At the r2SCAN+D3(BJ) level, F5 Se2 Si1 (space group C2/m) (shear strain of +1.5% between the [100] and [010] directions) shows a lowest optical-branch frequency at the BZ center (negative for an imaginary mode) of 48.87 cm⁻¹.